Computed values

Task: estimate the r²SCAN result for Cl substituting for Si at the coincidence interface of tetragonal MoSi2(110) with Si-terminated 3C-SiC(111) (minimum-energy site, areal solute density 1/0.71 nm⁻², commensurate 4:9 surface cells, θ = 0.1°, ε(SiC) = -2%, -2.3%) (remark: an idealized interface, with no sites tried inside the SiC).
Answer: nearest Si neighbor distance of the Cl solute 2.20 Å, nearest Mo neighbor distance of the Cl solute 2.63 Å, Bader partial charge of the Cl impurity atom -0.80 e, Hirshfeld magnetic moment of the Cl solute 0.00 μ_B and Voronoi cell volume of the Cl solute 16.2 Å3